HfN₄Ti₄Zr₃ in Pm, #6, substitutional C impurity at the N site (next to 5 Ti and 1 Zr), 1 of 8 replaced
functional: r²SCAN+SOC
electronic DOS in a window of about ±0.4 eV centered on the Fermi energy: 0.475 states/eV per atom

Ag₃La₄Pd in Pmm2, #25, neutral La interstitial, 32-site supercell
functional: DFT (PBEsol)
electronic DOS in a window of about ±0.4 eV centered on the Fermi energy: 0.984 states/eV per atom

Sb3AsTe3 in C2/m, neutral Sb vacancy (site 2 of 3), 42-atom cell
functional: HSE06+D3(BJ)
electronic DOS in a window of about ±0.4 eV centered on the Fermi energy: 0.261 states/eV per atom

CoPd₃ in I4/mmm, #139, substitutional Ni impurity at the Pd site (site 2 of 2), 1 of 24 replaced
functional: DFT (r2SCAN)
electronic DOS in a window of about ±0.4 eV centered on the Fermi energy: 0.929 states/eV per atom
spin polarization P close to the Fermi level: -52.59 %
net magnetic moment of the simulation cell (spin only): 24.58 μB
maximum site-projected spin moment: 2.348 μB

C15 Co₂Ti, substitutional La impurity at the Ti site, 1 of 8 replaced
functional: AM05
electronic DOS in a window of about ±0.4 eV centered on the Fermi energy: 1.369 states/eV per atom

InMnV₆ in Pm3̄, #200, neutral vanadium-site vacancy, 32-site supercell
functional: hybrid DFT (HSE06)
electronic DOS in a window of about ±0.4 eV centered on the Fermi energy: 0.744 states/eV per atom

ZrTa3C4 in I4/mmm, neutral Ta vacancy (site 1 of 2), 40-atom cell
functional: DFT (r2SCAN)
electronic DOS in a window of about ±0.4 eV centered on the Fermi energy: 0.244 states/eV per atom

Cl₆Cs₂CuPd in I4/mmm, #139, substitutional S impurity at the Cl site (next to 1 Cu), 1 of 24 replaced
functional: DFT (PBEsol)
electronic DOS in a window of about ±0.4 eV centered on the Fermi energy: 0.318 states/eV per atom